DFT results

[r²SCAN+rVV10] tetragonal BAsO₄(100)/tetragonal CdSiAs₂(110) interface: work of separation = 0.85 J/m^2, dipole potential step across the interface = 1.90 eV
[r²SCAN+rVV10] Ni(111)/orthorhombic perovskite-type LaScO₃(010) stack (remark: this method failed a lab check: a work of adhesion's change between two substrates): work of separation = 1.24 J/m^2, work of adhesion (limited to the metal's work of cohesion) = 1.24 J/m^2, contact angle = 120 degrees
[r²SCAN+rVV10] Os(0001)/γ-LiAlO2-type LiAlO₂(100) stack (remark: this method failed a lab check: a work of adhesion's change between two substrates): work of separation = 0.96 J/m^2, work of adhesion (limited to the metal's work of cohesion) = 0.96 J/m^2, contact angle = 137 degrees
[r²SCAN+rVV10] Sr(001)/ζ-Fe2N-type Mo₂C(101) stack: work of separation = 1.85 J/m^2, work of adhesion (limited to the metal's work of cohesion) = 0.84 J/m^2, contact angle = 0 degrees
[r²SCAN+rVV10] Fd-3m La2Hf2O7(110) on R3c BiAlO3(11-20): work of separation = 1.00 J/m^2, dipole potential step across the interface = 0.59 eV
[r²SCAN+rVV10] orthorhombic Pd₃S(110)/orthorhombic Ba₃P₄(100) interface (remark: this method failed a lab check: work of separation): work of separation = 2.03 J/m^2
[r²SCAN+rVV10] cubic LaTe(100)/SiO₂(110) [I4̄2d] interface (remark: this method failed a lab check: work of separation): work of separation = 0.62 J/m^2
[r²SCAN+rVV10] rhombohedral BiFeO₃(112̄0)/half-Heusler LiZnP(110) interface: work of separation = 1.28 J/m^2, dipole potential step across the interface = -0.40 eV